At the DD-PBE0 on HSE06 geometries level, vanadium at the magnesium position in B1 magnesium oxide (charge +2, spin 1/2, about D4h symmetry, nucleus: Mg with 6 O at 2.06 to 2.13 Å, 3.01 Å from the atom with the most spin, mean of 4 alike) (remark: the isotropic part lacks core polarization) shows a ²⁵Mg isotropic hyperfine coupling constant of -1.27 MHz and a ²⁵Mg axial hyperfine parameter b (A∥ = a + 2b) of -0.21 MHz.
At the PBEsol level, P on Ge's site next to Si on Ge's site in diamond-cubic Ge (space group Fd-3m) (at the measured lattice, charge +1, C3v symmetry, local vibrational mode: the 2nd highest of 3, 2-fold degenerate) shows a harmonic vibrational frequency (64-site supercell, single k-point) of 376 cm-1.
At the optB88-vdW//rev-vdW-DF2 level, COOH on the (001) face of Al/Cu-terminated η2-CuAl in the b < c < a setting (remark: the same calculation in rev-vdW-DF2 missed its lab check) shows a reaction energy to form it from the gases H₂O, CH₄ and H₂ of 0.55 eV.
At the r2SCAN level, tungsten-doped TiO₂ in the anatase (I41/amd) structure (W on 6.25% of Ti sites, 1.8×10²¹ W atoms per cm³) (host at its undoped r2SCAN lattice constants, with an ordered array of neutral impurities) (remark: the same calculation in HSE06 missed its lab check) shows a SOC-induced change in the optical effective mass (undoped host, rigid-band approximation, same electron concentration) of 0.0 %.